First-principles data

* 5-layer WS2 with AbA BcB AbA CaC AbA stacking, bottom-up stacking notation, uppercase anions: rev-vdW-DF2 with spin-orbit coupling (remark: not checked against measurements) valence band maximum at the Γ point with respect to the top-surface vacuum level -5.340 eV, projected weight of the highest-energy valence band state on layer 1 from the bottom 10 %, projected weight of the highest-energy valence band state on layer 2 from the bottom 40 %, projected weight of the highest-energy valence band state on layer 3 from the bottom 35 %, projected weight of the highest-energy valence band state on layer 4 from the bottom 13 %, projected weight of the highest-energy valence band state on layer 5 from the bottom 2 %